Compound  System  Method  Remark  Result
the reaction SiH2CH3* → CH3* + SiH2* on Si-terminated HfSi(210) (axes b < c < a)  -  optB88-vdW//rev-vdW-DF2  not checked against measurements  reaction energy (each species adsorbed separately) 0.67 eV
the reaction Al(CH3)* → Al* + CH3* on Ru(10-11)  -  optB88-vdW//rev-vdW-DF2  this method puts whole depositions too far uphill  reaction energy (each species adsorbed separately) -0.03 eV
elementary step NH(ads) + O(ads) → OH(ads) + N(ads) on Rh(111)  -  RPBE//rev-vdW-DF2  not checked against measurements  reaction energy (each species adsorbed separately) 0.43 eV
reaction Ti(Cp)* → Ti* + (Cp)* on Al-terminated Al3Ti(110)  -  r2SCAN+rVV10//rev-vdW-DF2  this method puts whole depositions too far uphill  reaction energy (each species adsorbed separately) 2.22 eV
dissociation of adsorbed PtO₂ into adsorbed PtO and O on Pt(111)  -  rev-vdW-DF2  this method puts whole depositions too far uphill  reaction energy (each species adsorbed separately) 0.15 eV
otherwise bare Si(001)-(2×1)  reaction SiH2Cl* → SiH2* + Cl* (decomposition of an adsorbed fragment; the group's Cl moves to a surface Si atom that is three or more bonds from its site, and its Si atom bonds to a surface Si atom that is two bonds from its site) at the two atoms of one dimer (Si-SiH2Cl and Ge-Cl), slab model with a 2.36 nm² lateral cell  RPBE//r2SCAN+rVV10  not checked against measurements; a state with two lone dangling bonds may have a lower, spin-polarized form  reaction energy -0.26 eV
amorphous WO3 with 4.1 OH per nm² (a model of tungsten's native oxide)  reaction C2H5O* → C2H4 + O* + H* at a full inhibitor layer of ethanol (bound by EtOH + OH* → C2H5O* + H2O; 3.4 per nm²), 1.46 nm² cell  ωB97M-V//r2SCAN+rVV10  r2SCAN+rVV10 missed its lab check on layers' densities and losses; may be too low, as electrons probably enter the slab's coarsely sampled conduction band; one patch of a glass that a learned potential made  reaction energy (to the adsorbed products) 0.82 eV; reaction energy (to the separated products) 1.16 eV; desorption energy of the gaseous product 0.34 eV
breakdown of SiCl₃CH₃ already adsorbed on tungsten (110) into CH₃* and SiCl₃*  -  r2SCAN+rVV10//rev-vdW-DF2  not checked against measurements  reaction energy (each species adsorbed separately) -1.85 eV
surface decomposition of Ta(CH₃)* to Ta(CH₂)* + H* on the Al termination of Al₃Ta(110)  -  r2SCAN+rVV10//rev-vdW-DF2  this method puts whole depositions too far uphill  reaction energy (each species adsorbed separately) 0.44 eV
amorphous Si₃N₄ with surface densities of 4.3 NH₂ and 4.3 NH per nm²  reaction RuO4 → RuO4* (in which the surface's Si-N bond parts) at a full inhibitor layer of benzenethiol (bound by PhSH + NH2* → C6H5S* + NH3; 3.4 per nm²), less one molecule per cell,, 1.16 nm² of surface per supercell  r2SCAN+rVV10  not checked against measurements; its edge-sharing tetrahedra may be unusually reactive; one patch of a glass that a learned potential made; other bonds change too; the slab has a lower form  reaction energy (from the separated reactants to the adsorbed products) 0.51 eV
CH₂NH(a) → CH₂(a) + NH(a), NiSi(111), Ni/Si termination  -  r2SCAN+rVV10//rev-vdW-DF2  not checked against measurements  reaction energy (each species adsorbed separately) -0.43 eV
clean Mo(110)  reaction Mo(NtBu)2(NMe2)2 → Mo(NtBu)(NMe2)2* + NtBu* (Mo(NtBu)2(NMe2)2 = bis(tert-butylimido)bis(dimethylamido)molybdenum) at a full inhibitor layer of bis(dimethylamino)dimethylsilane (bound by SiMe2(NMe2)2 → SiC6H17N2* + ½ H2; 2.0 per nm²), less one molecule per cell,, 1.54 nm² of surface per supercell  rev-vdW-DF2//r2SCAN+rVV10  not checked against measurements; the inhibitors move aside, over an unknown barrier  reaction energy (from the separated reactants to the adsorbed products) -1.61 eV
reaction H2O* + O* → 2 OH* on N-terminated ε-TaN(10-11)  -  RPBE//rev-vdW-DF2  not checked against measurements  reaction energy (each species adsorbed separately) -0.54 eV
reaction chain-C6* → 2 CCC* on Al-terminated θ-CuAl2(001)  chain-C6: a chain of bare carbon atoms  RPBE//rev-vdW-DF2  not checked against measurements; the surface itself rearranges  reaction energy (each species adsorbed separately) 0.34 eV
non-crystalline silicon oxycarbide containing 9 atom % C but no H (simulation cell Si₄₂C₁₀O₆₄)  reaction Si-O + H2 → Si-H + H-O of one molecule with one Si-O bond, arithmetic mean across 3 typical bonds  PBE0-D3(BJ) on r2SCAN+rVV10 geometries  the same calculation in r2SCAN+rVV10 missed its lab check on reaction energies; the glass is a bond-switching model; at some sites the attacked bond doesn't fully break  reaction energy (from the free gas and the empty glass, negative if favourable) 1.46 eV
reaction Al(dmap)Cl* → AlCl* + dmap* on Al/Ni-terminated NiAl(110)  dmap: 1-dimethylamino-2-propoxide  rev-vdW-DF2  this method puts whole depositions too far uphill  reaction energy (each species adsorbed separately) 1.05 eV